monolayer H-MoTe2 on a polar monolayer of α-In2Se3-type Ga2S3, 1×1 on 1×1 cells, the polar layer strained to fit, the polar layer's dipole towards H-MoTe2, which lies on its fourfold side by r²SCAN+rVV10 (remark: not checked against measurements) => valence band maximum relative to the vacuum above (at K) -5.082 eV, share of the valence band maximum on layer 1 from the bottom 0.00 %, share of the valence band maximum on layer 2 from the bottom 100 %, conduction band minimum relative to the vacuum above (at K) -3.888 eV, share of the conduction band minimum on layer 1 from the bottom 0.00 %, share of the conduction band minimum on layer 2 from the bottom 100 %
4-layer stack of InSe in AbbA BccB CbbC AccA stacking, registry given bottom first, anions in caps by optB86b-vdW (remark: not checked against measurements) => valence band maximum relative to the vacuum above -5.614 eV, conduction band minimum relative to the vacuum above -4.931 eV
5-layer stack of BN in Ab Bc Ab Bc Ca stacking, registry given bottom first, anions in caps by rev-vdW-DF2 with spin-orbit coupling (remark: not checked against measurements) => valence band maximum relative to the vacuum above (at K) -5.762 eV, share of the valence band maximum on layer 1 from the bottom 98 %, share of the valence band maximum on layer 2 from the bottom 0.00 %, share of the valence band maximum on layer 3 from the bottom 2 %, share of the valence band maximum on layer 4 from the bottom 0.00 %, share of the valence band maximum on layer 5 from the bottom 0.00 %
4-layer stack of H-MoTe2 in AbA BaB AcA CaC stacking, registry given bottom first, anions in caps by r²SCAN+rVV10 (remark: not checked against measurements) => valence band maximum relative to the vacuum above (at Γ) -5.012 eV, share of the valence band maximum on layer 1 from the bottom 4 %, share of the valence band maximum on layer 2 from the bottom 26 %, share of the valence band maximum on layer 3 from the bottom 51 %, share of the valence band maximum on layer 4 from the bottom 19 %, conduction band minimum relative to the vacuum above (at 0.60 of the way from Γ to K) -4.019 eV
5-layer stack of WS2 in AbA BaB CbC BcB CbC stacking, registry given bottom first, anions in caps by rev-vdW-DF2 with spin-orbit coupling (remark: not checked against measurements) => valence band maximum relative to the vacuum above (at Γ) -5.336 eV, share of the valence band maximum on layer 1 from the bottom 10 %, share of the valence band maximum on layer 2 from the bottom 38 %, share of the valence band maximum on layer 3 from the bottom 34 %, share of the valence band maximum on layer 4 from the bottom 15 %, share of the valence band maximum on layer 5 from the bottom 3 %
a parallel bilayer of MoS2 in AbA BcB stacking, under a vertical pressure of 1 GPa, sites lettered from the bottom, anions in capitals by LDA (remark: not checked against measurements) => valence band maximum relative to the vacuum above -5.556 eV, conduction band minimum relative to the vacuum above -4.496 eV
a bilayer of MoSSe (S-Mo-Se from the bottom) on MoSSe (Se-Mo-S from the bottom) in AbA BaB stacking, sites lettered from the bottom, anions in capitals by LDA (remark: not checked against measurements) => valence band maximum relative to the vacuum above -4.813 eV, conduction band minimum relative to the vacuum above -3.967 eV
a stack of WS2, MoS2 and WS2 (bottom to top) in AbA CaC AbA stacking, sites lettered from the bottom, anions in capitals, strained to a common lattice by r²SCAN+rVV10 (remark: not checked against measurements) => valence band maximum relative to the vacuum above (at Γ) -5.516 eV, share of the valence band maximum on layer 1 from the bottom 26 %, share of the valence band maximum on layer 2 from the bottom 47 %, share of the valence band maximum on layer 3 from the bottom 26 %, conduction band minimum relative to the vacuum above (at K) -4.417 eV, share of the conduction band minimum on layer 1 from the bottom 0.00 %
a bilayer of α-In2Se3 (fourfold side up) on α-In2Se3 (fourfold side down) in AbBcA BaCcB stacking, at +2% biaxial strain, sites lettered from the bottom, anions in capitals by rev-vdW-DF2 with spin-orbit coupling (remark: not checked against measurements) => valence band maximum relative to the vacuum above (at 0.42 of the way from Γ to K) -5.213 eV, share of the valence band maximum on layer 1 from the bottom 51 %, share of the valence band maximum on layer 2 from the bottom 49 %, conduction band minimum relative to the vacuum above (at Γ) -4.948 eV, share of the conduction band minimum on layer 1 from the bottom 49 %, share of the conduction band minimum on layer 2 from the bottom 51 %
an α-In2Se3-type monolayer of In2S3, at -1% biaxial strain, relaxed from a polar start, fourfold metal below and sixfold above by HSE06 on r²SCAN+rVV10 geometries (remark: not checked against measurements; another form is lower than the polar one) => valence band maximum relative to the vacuum above (at 0.21 of the way from Γ to M) -7.699 eV, conduction band minimum relative to the vacuum above (at Γ) -5.586 eV
WSe2/MoSe2/WSe2 trilayer with AbA CaC AcA stacking (bottom to top), stacking listed bottom to top, anions in uppercase, layers strained to a common in-plane lattice constant by optB86b-vdW (remark: not checked against measurements) => valence band maximum relative to the vacuum above -5.150 eV, conduction band minimum relative to the vacuum above -4.057 eV
1L-PtS2 on polar 1L-CuInP2S6, PtS2 on the polar layer's Cu-bearing face, √3×√3 on 1×1 cells twisted by 30°, polar layer strained to fit with its dipole pointing at the interface by r²SCAN+rVV10 (remark: not checked against measurements) => valence band maximum relative to the vacuum above (at Γ in the supercell's folded zone) -6.189 eV, share of the valence band maximum on layer 1 from the bottom 99 %, share of the valence band maximum on layer 2 from the bottom 1 %, conduction band minimum relative to the vacuum above (at 0.67 of the way from Γ to K in the supercell's folded zone) -4.623 eV, share of the conduction band minimum on layer 1 from the bottom 4 %, share of the conduction band minimum on layer 2 from the bottom 96 %
an antiparallel bilayer of Bi2Se3 on InSe in AbbA CbAcB stacking, sites lettered from the bottom, anions in capitals, strained to a common lattice by r²SCAN+rVV10 (remark: not checked against measurements) => valence band maximum relative to the vacuum above (at 0.12 of the way from Γ to K) -5.830 eV, share of the valence band maximum on layer 1 from the bottom 58 %, share of the valence band maximum on layer 2 from the bottom 42 %, conduction band minimum relative to the vacuum above (at Γ) -4.801 eV, share of the conduction band minimum on layer 1 from the bottom 8 %, share of the conduction band minimum on layer 2 from the bottom 92 %
antiparallel bilayer of CdI2-type ZnCl2 on H-MoTe2 in AbA CbA stacking, stacking listed bottom to top, anions in uppercase, layers strained to a common in-plane lattice constant by LDA (remark: not checked against measurements) => valence band maximum relative to the vacuum above -4.990 eV, conduction band minimum relative to the vacuum above -3.744 eV
5-layer WSe2 with AbA BcB AbA BcB AbA stacking, registry given bottom first, anions in caps by r²SCAN+rVV10 (remark: not checked against measurements) => valence band maximum relative to the vacuum above (at Γ) -5.038 eV, share of the valence band maximum on layer 1 from the bottom 6 %, share of the valence band maximum on layer 2 from the bottom 27 %, share of the valence band maximum on layer 3 from the bottom 35 %, share of the valence band maximum on layer 4 from the bottom 27 %, share of the valence band maximum on layer 5 from the bottom 6 %
a stack of α-In2Se3-type Ga2Se3 (fourfold side down), α-In2Se3-type Ga2Se3 (fourfold side up) and α-In2Se3-type Ga2Se3 (fourfold side down) (bottom to top) in AbBcA BaCcB CaAbC stacking, sites lettered from the bottom, anions in capitals by rev-vdW-DF2 with spin-orbit coupling (remark: not checked against measurements) => valence band maximum relative to the vacuum above (at 0.33 of the way from Γ to M) -6.117 eV, share of the valence band maximum on layer 1 from the bottom 74 %, share of the valence band maximum on layer 2 from the bottom 26 %, share of the valence band maximum on layer 3 from the bottom 0.00 %, conduction band minimum relative to the vacuum above (at Γ) -5.531 eV, share of the conduction band minimum on layer 1 from the bottom 21 %
4-layer stack of WSi2N4 in AbBcBbA BcCaCcB CaAbAaC AbBcBbA stacking, registry given bottom first, anions in caps by optB86b-vdW (remark: not checked against measurements) => valence band maximum relative to the vacuum above -4.880 eV, conduction band minimum relative to the vacuum above -3.233 eV
180°-twisted heterobilayer of SnS2 atop ZrS2 with the stacking sequence AbC BaC, stacking listed bottom to top, anions in uppercase, layers strained to a common in-plane lattice constant by HSE06 on r²SCAN+rVV10 geometries (remark: not checked against measurements) => valence band maximum relative to the vacuum above (at Γ) -7.120 eV, share of the valence band maximum on layer 1 from the bottom 99 %, share of the valence band maximum on layer 2 from the bottom 1 %, conduction band minimum relative to the vacuum above (at M) -5.205 eV, share of the conduction band minimum on layer 1 from the bottom 80 %, share of the conduction band minimum on layer 2 from the bottom 20 %
vdW heterojunction of 1L HfS2 on 1L GaS with antiparallel AbbA-CbA stacking order, stacking listed bottom to top, anions in uppercase, layers strained to a common in-plane lattice constant by LDA (remark: not checked against measurements) => valence band maximum relative to the vacuum above -6.256 eV, conduction band minimum relative to the vacuum above -5.499 eV
an antiparallel bilayer of SnS2 on GaS in AbbA BaC stacking, sites lettered from the bottom, anions in capitals, strained to a common lattice by rev-vdW-DF2 with spin-orbit coupling (remark: not checked against measurements) => valence band maximum relative to the vacuum above (at 0.24 of the way from Γ to K) -6.346 eV, share of the valence band maximum on layer 1 from the bottom 90 %, share of the valence band maximum on layer 2 from the bottom 10 %, conduction band minimum relative to the vacuum above (at M) -5.429 eV, share of the conduction band minimum on layer 1 from the bottom 3 %, share of the conduction band minimum on layer 2 from the bottom 97 %
bilayer van der Waals heterostructure of HfS2 on H-MoTe2 in the antiparallel AbA BaC configuration, stacking listed bottom to top, anions in uppercase, layers strained to a common in-plane lattice constant by rev-vdW-DF2 with spin-orbit coupling (remark: not checked against measurements; rough, as the gap is nearly or fully closed) => valence band maximum relative to the vacuum above (at K) -5.348 eV, share of the valence band maximum on layer 1 from the bottom 100 %, share of the valence band maximum on layer 2 from the bottom 0.00 %, conduction band minimum relative to the vacuum above (at M) -5.426 eV, share of the conduction band minimum on layer 1 from the bottom 2 %, share of the conduction band minimum on layer 2 from the bottom 98 %
1L-NbOCl2 in the NbOI2-type phase, at +4% strain along the metal-oxygen chain axis with the other axis held, relaxed from a polar start by LDA (remark: not checked against measurements) => valence band maximum relative to the vacuum above -6.034 eV, conduction band minimum relative to the vacuum above -5.066 eV
van der Waals stack of two oppositely oriented SnS2 monolayers in the AbC AcB arrangement, out-of-plane pressure of 4 GPa, stacking labeled bottom to top, anions in uppercase by rev-vdW-DF2 with spin-orbit coupling (remark: not checked against measurements) => valence band maximum relative to the vacuum above (at 0.41 of the way from Γ to K) -6.660 eV, share of the valence band maximum on layer 1 from the bottom 51 %, share of the valence band maximum on layer 2 from the bottom 49 %, conduction band minimum relative to the vacuum above (at M) -5.496 eV, share of the conduction band minimum on layer 1 from the bottom 27 %, share of the conduction band minimum on layer 2 from the bottom 73 %
1L-GeS in the SnS-type phase, under -2% uniaxial strain along the zigzag direction, armchair lattice constant fixed, relaxed from a polar initial structure by LDA (remark: not checked against measurements) => valence band maximum relative to the vacuum above -4.488 eV, conduction band minimum relative to the vacuum above -3.572 eV